Within hybrid DFT (HSE06), Br3 I3 K2 S1 (Fmm2) is found to have a theoretical Eg^dir of 1.862 eV.
Within hybrid DFT (HSE06), Sr3MoS6 (C2/m) is found to have a theoretical Eg^dir of 0.711 eV.
AuInSnTe4 (I-4) was studied in GW (G₀W₀@r²SCAN), where its theoretical Eg^dir equals 0.913 eV.
Within hybrid DFT (HSE06), Ag2AlGaTe4 (Pc) is found to have a theoretical Eg^dir of 1.503 eV.
Within r²SCAN+D3(BJ), YbOCl (R-3m) (-3% uniaxial strain along [11-20], other dimensions held) (remark: 4f levels left out) is found to have a theoretical Eg^dir of 5.615 eV.
Ge3 Mg4 Se5 Te2 (R3m) (ε_biax = -3% in the (0001) plane) was studied in hybrid DFT (HSE06), where its theoretical Eg^dir equals 1.535 eV, its energy relative to the unstrained structure equals 16.17 meV/atom and its mean in-plane stress σ∥ (positive = tensile) equals -3.931 GPa.
ordered SnTe0.25S1.75 (P3m1) (ε_biax = +1.5% in the (0001) plane) was studied in HSE06+D3(BJ), where its theoretical Eg^dir equals 1.635 eV and its direction-averaged hole mass mh (harmonic mean) equals 0.540 m_e.
Within DFT (LDA), SiSe (Cmc21) is found to have a theoretical Eg^dir of 1.030 eV.
Br2 I1 In1 (P63/mmc) was studied in MVS, where its theoretical Eg^dir equals 1.826 eV.
KAlSiO4 (I-4) was studied in hybrid DFT (HSE06), where its theoretical Eg^dir equals 6.403 eV and its median optical transition energy equals 15.28 eV.
Within GW (G₀W₀@PBE), Ge2SnSiO8 (Imm2) is found to have a theoretical Eg^dir of 3.969 eV.
Within DFT (r2SCAN), ordered Mg0.125Hg0.5Zn0.375Se (P3m1) (same cell size and shape as MgHg4Zn3S8) is found to have a theoretical Eg^dir of 0.644 eV.